DFT results

| crystal | symmetry | system | functional | remark | result |
|---|---|---|---|---|---|
| gaseous Ta(OEt)5 | - | name: pentaethoxotantalum | PBE0-D3(BJ)//ωB97X-D3(BJ) | not checked against measurements | first vertical ionization energy 8.99 eV; adiabatic ionisation potential (AIP) 7.86 eV |
| gas-phase reaction SeMe(tBu) → SeMe + tBu | - | - | a collision-limit estimate on ωB97M-V//PBE0-D3(BJ) | not checked against measurements | log10 of an upper bound on the high-pressure rate constant in s⁻¹ at 200 °C -6.9; log10 of an upper bound on the high-pressure rate constant in s⁻¹ at 300 °C -2.3; log10 of an upper bound on the high-pressure rate constant in s⁻¹ at 400 °C 0.9 |
| wurtzite AlN doped with 33.3% Y on the cation sites | - | cell and ions relaxed to zero stress, single Al32Y16N48 SQS cell | HSE06 | the same calculation in r2SCAN+rVV10 missed its lab check | ε∞ (E ⊥ c) 4.92; ε_∞ parallel to c 5.01 |
| amorphous InGaZnO4 of low density (5.53 g/cm³) | - | Zn atom (bonded to 4 O at 1.96 to 2.10 Å), defect-free, quenched sample 2 | HSE06 on r2SCAN geometries | such values missed their lab check; a learned potential made the glass | ⁶⁷Zn NQCC (C_Q) -21.9 MHz |
| cyclo[C(CO)CHCHCHCH]* + * → cyclo[C(C)CHCHCHCH]* + O* over Rh(211) | - | - | RPBE//rev-vdW-DF2 | - | forward barrier E_a,fwd, referenced to the adsorbed reactant 1.20 eV; TS energy vs. gas-phase reactant -0.82 eV |
| cobalt silicide (CoSi2) | Fm-3m, No. 225 | molybdenum interstitial | PBEsol | not checked against measurements | defect formation energy relative to the lowest-energy Mo site at the Co-rich limit where a native defect becomes spontaneous 0.00 eV; defect formation energy relative to the lowest-energy Mo site at the Si-rich limit where a native defect becomes spontaneous 0.00 eV; relative formation energy of Mo (most stable site = 0) at chemical potentials midway between the two limits 0.00 eV |
| H:In0.5Ga0.5P(001)-2×2 | - | reaction PH3(g) + H* → PH2* + H2(g) (exchange with a surface group; the molecule's H atom bonds to the surface group's H atom, and the rest of the molecule stays on the surface) at a surface P atom, one H per dimer, 1.28 nm² cell | transition-state theory on HSE06-D3(BJ)//r2SCAN+rVV10 | not checked against measurements; one random arrangement of the alloy | log10 of the gas-surface reaction rate in s⁻¹ per free site at a reactant gas pressure of 1 Torr and 400 °C -7.3; log10 of the gas-surface reaction rate in s⁻¹ per free site at a reactant gas pressure of 1 Torr and 550 °C -5.5; log10 of the gas-surface reaction rate in s⁻¹ per free site at a reactant gas pressure of 1 Torr and 700 °C -4.2; log₁₀ of the first-order rate constant for reaction from the adsorbed state, in s⁻¹, at 400 °C -1.4; log₁₀ of the first-order rate constant for reaction from the adsorbed state, in s⁻¹, at 550 °C 0.9; log₁₀ of the first-order rate constant for reaction from the adsorbed state, in s⁻¹, at 700 °C 2.5 |
| the reaction W((CH3)3CN)2(N(CH3)2)2(g) + 4 SiH3Cl(g) → WSi2(s) + 2 CH3C(CH2)CH3(g) + 2 CH3NCH2(g) + 2 SiCl2(g) + 5 H2(g) + 2 NH3(g) | - | - | optB88-vdW//rev-vdW-DF2 | this method missed its lab check, putting depositions too far uphill | electronic energy of reaction 4.66 eV; reaction free energy ΔG(T = 200 °C, p_i = 1 bar for each gas) -1.07 eV; reaction free energy ΔG(T = 300 °C, p_i = 1 bar for each gas) -2.17 eV; reaction free energy ΔG(T = 400 °C, p_i = 1 bar for each gas) -3.27 eV |
| aqueous conversion of [Zr(C3H6NO2)(OH)3(H2O)] (distorted octahedral, singlet, ligand bound by 1 amine N and 1 carboxyl O) to [Zr(C3H6NO2)(OH)3(H2O)2] (pentagonal bipyramidal, singlet, ligand bound by 1 amine N and 1 carboxyl O) | - | balanced by liquid water; ligand, in any protonation state: L-alaninate | r2SCAN-D4/SMD//B3LYP-D4 with no outer waters | not checked against measurements | standard Gibbs free energy change at 25 °C 22.2 kJ/mol |
| gas-phase dissociation SnH3(tBu)⁺ → SnH3 + tBu⁺ | - | - | ωB97M-V//ωB97X-D3(BJ) | not checked against measurements | reaction energy for dissociation at 0 K 0.90 eV |
| amorphous Ga2O3 (a-Ga2O3) | - | O atom (bonded to 3 Ga; 3.08 Å from the defect) at interstitial H (charge +1; as a hydroxyl; nearest metals Ga at 2.4 Å, Ga at 2.5 Å, Ga at 2.6 Å, Ga at 2.7 Å and Ga at 3.2 Å) | HSE06 on r2SCAN geometries | such values missed their lab check; a learned potential made the glass | ¹⁷O quadrupole coupling C_Q (eQV_zz/h) 6.07 MHz |
| bare W(110) | - | reaction Hf(NMe2)4 → Hf(NMe2)3* + NMe2* (Hf(NMe2)4 = tetrakis(dimethylamido)hafnium) at a full inhibitor layer of benzaldehyde (bound by benzaldehyde → C7H5O* + ½ H2; 2.0 per nm²), 1.48 nm² cell, gas at 10 Pa | transition-state theory on rev-vdW-DF2//r2SCAN+rVV10 | not checked against measurements; from a constrained structure, not a true saddle; the inhibitors move aside, over an unknown barrier; with estimated vibrations | log10 of the net turnover frequency in s⁻¹ at 150 °C, neglecting competing reactions -11.0; log10 of the net turnover frequency in s⁻¹ at 250 °C, neglecting competing reactions -10.2; log10 of the net turnover frequency in s⁻¹ at 350 °C, neglecting competing reactions -9.7 |
| CH3F/Mo(110) | - | - | optB88-vdW//rev-vdW-DF2 | the same calculation in rev-vdW-DF2 missed its lab check on binding energies | Gibbs free energy change on adsorption (harmonic) at 200 °C and 10 Pa 0.66 eV; Gibbs free energy change on adsorption (harmonic) at 300 °C and 10 Pa 0.86 eV; Gibbs free energy change on adsorption (harmonic) at 400 °C and 10 Pa 1.06 eV |
| the fcc Ir(111) / Os2Al3-type Ru2Al3(110) junction | - | listed from the bottom up, matched at 15:3 surface cells, strained by up to 2.1%, each crystal's close-packed rows turned from the last one's by 25° | PBEsol with spin–orbit coupling + Landauer transport | the same calculation in r2SCAN missed its lab check on sharp joins of pure metals; an idealized interface | specific resistance (resistance × area) 2.01 fΩ m²; ⟨R⟩ for electrons impinging from the bottom Ir lead 83.3 %; R̄ (incident from the upper Ru2Al3) 39.8 %; G/A (Landauer) 0.3065 ×10¹⁵ S/m² |
| amorphous In-Ga-Zn oxide (In:Ga:Zn = 2:2:1) | - | In atom (bonded to 6 O at 2.07 to 2.34 Å), defect-free, quenched sample 1 | r2SCAN | such values missed their lab check, which had only other elements; a learned potential made the glass; the sign means little, as η is near 1 | ¹¹⁵In quadrupole coupling C_Q (eQV_zz/h) -161 MHz; quadrupolar asymmetry 0.92 |
| gas-phase reaction N2 → 2 N | - | - | a collision-limit estimate on PBE0-D3(BJ) with Lindemann falloff | not checked against measurements | log10 of the upper limit to the rate constant in s⁻¹ at 300 °C in 100 Pa of N2 -78.0 |